Calculated properties

formula  space group  method  avg. NN distance at the Br site (2 neighbors) [Å]
Pb2ZnO2Br2  C2/m, no. 12  r2SCAN+rVV10  2.842